Calculated properties

With hybrid DFT (HSE06), we obtain for F on O's site next to Y on Hf's site in monoclinic HfO2 (P21/c) (charge +1, spin 1/2, on the O site with 3 Hf at a mean 2.08 Å, about C1 symmetry, nucleus: Hf with 7 O at 2.04 to 2.25 Å, 3.49 Å from the atom with the most spin) an integrated spin magnetization in the atom's Voronoi volume of -0.003 electrons and a d-orbital spin population in the atom's PAW sphere of -0.003 electrons.